First-principles data

| Compound | Space group | Case | Method | Remark | Result | experiment |
|---|---|---|---|---|---|---|
| intermetallic Fe2PtNi | Pmmm | - | r2SCAN | - | density of states within about 0.2 eV of the Fermi level 0.560 states/eV per atom; mean Fermi velocity 4.882 10⁵ m/s; spin polarisation near the Fermi level -51.65 %; largest spin moment on one atom 3.013 μB | - |
| sodium lithium cobalt oxide NaLiCo2O4 | Pmm2 | uniaxially strained by -2.4% along [001] | PBE | doubtful | density of states within about 0.2 eV of the Fermi level 0.437 states/eV per atom | - |
| H-phase AlTi2N | - | biaxially strained by -2.4% in the (0001) plane | r2SCAN | - | density of states within about 0.2 eV of the Fermi level 0.440 states/eV per atom | - |
| chromium selenide CrSe2 | P-3m1 | +3% [11-20] uniaxial strain, lateral dimensions fixed | rVV10 | - | density of states within about 0.2 eV of the Fermi level 0.624 states/eV per atom; mean Fermi velocity 3.590 10⁵ m/s; spin polarisation near the Fermi level 65.04 %; largest spin moment on one atom 2.455 μB; energy relative to the unstrained cell 5.754 meV/atom; uniaxial stress, positive in tension 2.845 GPa | - |
| platinum nickel silicide Pt5NiSi3 | Amm2 | - | r2SCAN | - | density of states within about 0.2 eV of the Fermi level 0.203 states/eV per atom | - |
| B1 HfC | - | -3% (001) biaxial strain, out-of-plane dimension fixed | PBEsol | - | density of states within about 0.2 eV of the Fermi level 0.143 states/eV per atom; energy relative to the unstrained cell 49.35 meV/atom; mean in-plane stress, positive in tension -23.35 GPa | - |
| barium lead tin oxide Ba2PbSnO6 | P4/mmm | biaxially strained by -0.5% in the (001) plane | PBE | doubtful | density of states within about 0.2 eV of the Fermi level 0.048 states/eV per atom | - |
| Mo3Fe3AlGe | Pm | - | PBEsol | - | density of states within about 0.2 eV of the Fermi level 0.828 states/eV per atom; spin polarisation near the Fermi level -4.17 %; largest spin moment on one atom 2.157 μB | - |
| lead titanium selenide PbTiSe3 | Amm2 | in the PbTiS3 lattice | MS2 | doubtful | density of states within about 0.2 eV of the Fermi level 0.050 states/eV per atom | - |
| PtSi | Pm-3m | - | PBE | - | density of states within about 0.2 eV of the Fermi level 0.328 states/eV per atom; mean Fermi velocity 9.844 10⁵ m/s | - |
| gallium aluminum antimonide Ga2AlSb3 | C2/m | biaxially strained by +2% in the (001) plane | PBEsol | - | density of states within about 0.2 eV of the Fermi level 0.358 states/eV per atom; energy relative to the unstrained cell 7.244 meV/atom; mean in-plane stress, positive in tension 2.489 GPa | - |
| SrFePt | Imma | -1.2% uniaxial strain along [100] | PBEsol | - | density of states within about 0.2 eV of the Fermi level 0.758 states/eV per atom; spin polarisation near the Fermi level -47.61 %; largest spin moment on one atom 2.615 μB; energy relative to the unstrained cell 0.787 meV/atom; uniaxial stress, positive in tension -1.295 GPa | - |
| MgZnGa | I-4m2 | - | PBEsol | - | density of states within about 0.2 eV of the Fermi level 0.463 states/eV per atom; mean Fermi velocity 11.19 10⁵ m/s | - |
| tantalum niobium silicide Ta2NbSi6 | C222 | - | optB86b-vdW | - | density of states within about 0.2 eV of the Fermi level 0.372 states/eV per atom | - |
| lead titanium sulfide PbTiS3 | Pm-3m | - | PBE | - | density of states within about 0.2 eV of the Fermi level 0.301 states/eV per atom | - |
| Ga3PNSb | P3m1 | - | PBEsol | doubtful | density of states within about 0.2 eV of the Fermi level 0.189 states/eV per atom | - |
| Zr3HfC2N2 | Pmm2 | - | PBE | - | density of states within about 0.2 eV of the Fermi level 0.195 states/eV per atom | - |
| PbZnSiS4 | R3m | -1.5% biaxial strain in the (0001) plane | PBE+D3(BJ) | - | density of states within about 0.2 eV of the Fermi level 0.237 states/eV per atom; energy relative to the unstrained cell 3.994 meV/atom; mean in-plane stress, positive in tension -1.903 GPa | - |
| tungsten titanium oxide WTiO4 | Cmmm | +3.6% [100]/[001] shear strain | PBEsol | - | density of states within about 0.2 eV of the Fermi level 0.617 states/eV per atom | - |
| NiCaGeH | P4/nmm | - | PBEsol | - | density of states within about 0.2 eV of the Fermi level 0.356 states/eV per atom | - |
| ordered Ta0.75Nb0.25 | Fm-3m | - | PBE | - | density of states within about 0.2 eV of the Fermi level 1.413 states/eV per atom; mean Fermi velocity 5.455 10⁵ m/s; shear modulus (Hill average) 58.66 GPa; Young's modulus (Hill average) 160.1 GPa; elastic constant C11 267.7 GPa; elastic constant C12 161.2 GPa | - |
| fcc K | - | - | PBE | - | density of states within about 0.2 eV of the Fermi level 0.654 states/eV per atom; mean Fermi velocity 8.961 10⁵ m/s; elastic constant C11 4.42 GPa; elastic constant C12 8.05 GPa; elastic constant C44 5.03 GPa | - |
| scandium aluminum phosphide Sc2AlP3 | P-6m2 | - | PBEsol | - | density of states within about 0.2 eV of the Fermi level 0.190 states/eV per atom | - |
| strontium ruthenium oxide SrRuO3 | Imma | - | PBEsol | - | density of states within about 0.2 eV of the Fermi level 0.496 states/eV per atom; spin polarisation near the Fermi level -21.66 %; largest spin moment on one atom 0.942 μB | SrRuO3 (perovskite, Pnma): ordered moment 1.4 μB (for Ru, neutron diffraction) |